Computed values

When the band of the antisymmetric Si-O stretch of O bonded to two Si (the lower in wavenumber of 2 such; one mode per cell) at the reacting site after the step O-H* + O-SiCl3* → (O)2SiCl2* + HCl (earlier: SiCl4 binds at O-H and loses Cl as HCl) on amorphous SiO2 slab bearing 4.1 OH per square nanometer of surface (1.5 nm² cell) is calculated with PBEsol (remark: not checked against measurements; one small patch, and a learned potential made the glass; the product may have lower forms), the infrared intensity (per cell, field normal to the surface) is 150 km/mol.
We ran rev-vdW-DF2 on the band of the bend of SiH bonded to three Si (4 modes per cell) at the reacting site after the step Si-H* + RuCp2 → Si-Ru(C5H5)* + CpH on Si(100)-(2×1):H with one H bonded to each Si of every dimer (1.2 nm² cell) (remark: not checked against measurements; the product may have lower forms) and found that its infrared intensity (per cell, field normal to the surface) is 0.2 km/mol.